Computed values

Al1 Au2 In1 S4 (P2221, #17)
functional: PET-MAD-S 1.6 (machine-learned potential)
enthalpy of formation: -0.57 eV per atom

As1 Hf1 Sb1 Ti1 (P63mc, #186)
functional: GGA-PBEsol
volume per atom: 20.4 Å³/atom

Cs6 O1 Se2 (P-3m1, #164), at 0.5 gigapascals
functional: r²SCAN
median photon energy hν for optical transitions: 5.898 eV

Al1 Cr2 N1 (P63/mmc, #194)
functional: r2SCAN+rVV10
net magnetization: 1.12 μB per atom

Ag1 Cl3 K1 (R-3c, #167), input structure in space group R3c
functional: r²SCAN
volume per atom: 25.6 Å³/atom

Cr1 Pt1 (Pmma, #51), -3% isotropic strain within the (001) plane
functional: LDA
electronic density of states near the Fermi level (within about 0.4 eV): 1.012 states/eV per atom
maximum local spin moment: 1.866 μB
observed: unstrained Cr1 Pt1 (P4/mmm): ordered moment = 2.2 μB (for Cr, neutron diffraction)

Cu2 Lu3 Mg1 Rh3 (Amm2, #38), -0.8% isotropic strain within the (001) plane
functional: r²SCAN
lattice parameter along the a axis: 3.892 Å
length of lattice vector b: 11.73 Å
c-axis lattice parameter: 7.006 Å
density: 10.22 g/cm³
mean nearest-neighbour distance: 2.651 Å
smallest first-neighbour distance of rhodium: 2.552 Å

Pb1 Pd1 Ti1 (F-43m, #216)
functional: LDA (VWN)
hole effective mass mh* harmonically averaged over directions: 0.853 mₑ